Calculated properties

[binary-encounter-Bethe (BEB) theory on G0W0 levels//ωB97X-D3(BJ)] gaseous TaO(OMe)3, name: trimethoxooxotantalum (remark: not checked against measurements): total electron-impact ionization cross section at 12 eV = 0.438 Å², total electron-impact ionization cross section at 15 eV = 2.32 Å², total electron-impact ionization cross section at 20 eV = 6.52 Å², total electron-impact ionization cross section at 30 eV = 12.9 Å², total electron-impact ionization cross section at 50 eV = 18.6 Å², total electron-impact ionization cross section at 70 eV = 20.3 Å²
[binary-encounter-Bethe (BEB) theory on G0W0 levels//ωB97X-D3(BJ)] gaseous LuBr3, name: lutetium tribromide (remark: not checked against measurements): total electron-impact ionization cross section at 12 eV = 0.694 Å², total electron-impact ionization cross section at 15 eV = 3.79 Å², total electron-impact ionization cross section at 20 eV = 7.98 Å², total electron-impact ionization cross section at 30 eV = 12.9 Å², total electron-impact ionization cross section at 50 eV = 16.3 Å², total electron-impact ionization cross section at 70 eV = 16.6 Å²
[binary-encounter-Bethe (BEB) theory on G0W0 levels//ωB97X-D3(BJ)] gaseous TeO2F, name: fluorodioxotellurium (remark: not checked against measurements): total electron-impact ionization cross section at 12 eV = 0.0534 Å², total electron-impact ionization cross section at 15 eV = 0.632 Å², total electron-impact ionization cross section at 20 eV = 2.18 Å², total electron-impact ionization cross section at 30 eV = 4.70 Å², total electron-impact ionization cross section at 50 eV = 7.17 Å², total electron-impact ionization cross section at 70 eV = 8.00 Å²
[binary-encounter-Bethe (BEB) theory on G0W0 levels//ωB97X-D3(BJ)] gaseous SiF2(NCO), name: difluoro(isocyanato)silicon (remark: not checked against measurements): total electron-impact ionization cross section at 12 eV = 0.116 Å², total electron-impact ionization cross section at 15 eV = 0.563 Å², total electron-impact ionization cross section at 20 eV = 1.90 Å², total electron-impact ionization cross section at 30 eV = 4.76 Å², total electron-impact ionization cross section at 50 eV = 7.69 Å², total electron-impact ionization cross section at 70 eV = 8.78 Å²